Formula; Case; Method; Remark; Segregation energy from an interstitial site in bulk CoAl (negative if bound) [eV]
interstitial carbon at the coincidence boundary between CoAl(110) and the Si-terminated (111) surface of 3C-SiC; energetically preferred interstitial site, solute coverage of one atom per 0.90 nm², surface unit cells matched 8:11, relative rotation 12.4°, 3.1% and -3.3% strain on SiC; DFT (r2SCAN); "not checked against measurements; an idealized interface, with no sites tried inside the SiC; the host has moments that may be an artifact; may not be fully relaxed; the interface was relaxed in a higher electronic state"; -2.40